First-principles data

When FeCoIrAl (F-43m, no. 216) is calculated with r2SCAN with spin–orbit coupling, the spin magnetization is 1.15 T.
We ran DFT-r2SCAN on Sc5Zr5Bi6 (Amm2, no. 38) and found that its calculated SOC-corrected band gap is 0.00 eV.